DFT results

r²SCAN+U gives VO2 (Pbca) a phonon band centre of 403 cm⁻¹, a Debye characteristic temperature from the first moment of the phonon spectrum of 774 K, a widest phononic band gap of 10 cm⁻¹, a zero-point energy of 75.0 meV atom⁻¹ and a specific heat capacity at constant volume c_V (T = 298 K) of 0.656 kJ/(kg K). Measurements on VO2 (P21/c) find a Debye temperature of 700 K (calorimetric, from heat capacity at 50-100 K, vacuum adiabatic calorimetry). r2SCAN predicts that Cu2MnTe2 (F-43m) has an average frequency weighted by the Cu partial VDOS of 119 cm⁻¹, an average frequency weighted by the Mn partial VDOS of 123 cm⁻¹ and an average frequency weighted by the Te partial VDOS of 114 cm⁻¹. r2SCAN gives low-temperature LaIr2Si2 an average frequency weighted by the La partial VDOS of 120 cm⁻¹, an average frequency weighted by the Ir partial VDOS of 137 cm⁻¹ and an average frequency weighted by the Si partial VDOS of 332 cm⁻¹. r2SCAN gives NbIrSi (Pnma) an average frequency weighted by the Nb partial VDOS of 181 cm⁻¹, an average frequency weighted by the Ir partial VDOS of 143 cm⁻¹ and an average frequency weighted by the Si partial VDOS of 376 cm⁻¹. r²SCAN+rVV10 predicts that RbHoSe2 (R-3m) has an average frequency weighted by the Rb partial VDOS of 83 cm⁻¹, an average frequency weighted by the Ho partial VDOS of 102 cm⁻¹ and an average frequency weighted by the Se partial VDOS of 135 cm⁻¹. r2SCAN gives Al6Ge5 (R-3c) an average frequency weighted by the Al partial VDOS of 242 cm⁻¹ and an average frequency weighted by the Ge partial VDOS of 159 cm⁻¹. r2SCAN predicts that Li8Bi2PdO10 (C2/m) has an average frequency weighted by the Li partial VDOS of 342 cm⁻¹, an average frequency weighted by the Bi partial VDOS of 158 cm⁻¹, an average frequency weighted by the Pd partial VDOS of 199 cm⁻¹ and an average frequency weighted by the O partial VDOS of 390 cm⁻¹. r2SCAN gives ZnBeSe2 (P-4m2) an average frequency weighted by the Zn partial VDOS of 156 cm⁻¹, an average frequency weighted by the Be partial VDOS of 435 cm⁻¹ and an average frequency weighted by the Se partial VDOS of 166 cm⁻¹. r²SCAN+rVV10 predicts that Cu2InGaTe2Se2 (C2) has an average frequency weighted by the Cu partial VDOS of 121 cm⁻¹, an average frequency weighted by the In partial VDOS of 121 cm⁻¹, an average frequency weighted by the Ga partial VDOS of 164 cm⁻¹, an average frequency weighted by the Te partial VDOS of 122 cm⁻¹ and an average frequency weighted by the Se partial VDOS of 153 cm⁻¹. r2SCAN predicts that WC-type molybdenum mononitride (P-6m2) has an average frequency weighted by the Mo partial VDOS of 207 cm⁻¹ and an average frequency weighted by the N partial VDOS of 440 cm⁻¹. r2SCAN gives ordered Mg0.5Hg0.5S (Pna2_1) an average frequency weighted by the Mg partial VDOS of 256 cm⁻¹, an average frequency weighted by the Hg partial VDOS of 56 cm⁻¹ and an average frequency weighted by the S partial VDOS of 237 cm⁻¹. r2SCAN predicts that CuMnAsS4 (Imma) has an average frequency weighted by the Cu partial VDOS of 128 cm⁻¹, an average frequency weighted by the Mn partial VDOS of 199 cm⁻¹, an average frequency weighted by the As partial VDOS of 138 cm⁻¹ and an average frequency weighted by the S partial VDOS of 230 cm⁻¹. r²SCAN+U predicts that BaMo2(P2O7)2 (C2/c) has an average frequency weighted by the Ba partial VDOS of 79 cm⁻¹, an average frequency weighted by the Mo partial VDOS of 228 cm⁻¹, an average frequency weighted by the P partial VDOS of 646 cm⁻¹ and an average frequency weighted by the O partial VDOS of 521 cm⁻¹. r2SCAN predicts that Ag2F5 (C2/m) has an average frequency weighted by the Ag partial VDOS of 172 cm⁻¹ and an average frequency weighted by the F partial VDOS of 270 cm⁻¹. r2SCAN predicts that Cu2SnF8 (C2/m) has an average frequency weighted by the Cu partial VDOS of 201 cm⁻¹, an average frequency weighted by the Sn partial VDOS of 217 cm⁻¹ and an average frequency weighted by the F partial VDOS of 301 cm⁻¹. r2SCAN predicts that NaSrBO3 (sodium strontium orthoborate) (P2_1/c) has an average frequency weighted by the Na partial VDOS of 231 cm⁻¹, an average frequency weighted by the Sr partial VDOS of 130 cm⁻¹, an average frequency weighted by the B partial VDOS of 909 cm⁻¹ and an average frequency weighted by the O partial VDOS of 445 cm⁻¹.